DFT results

MgCo6Ge6 [P6/mmm] by DFT (PBEsol) → enthalpy of formation -0.3 eV/atom
ScInAlN3 [Imm2], under uniaxial strain of -0.5% in the [001] direction by DFT (PBE) → elastic strain energy 0.285 meV/atom, uniaxial stress (+ tensile, − compressive) -1.655 GPa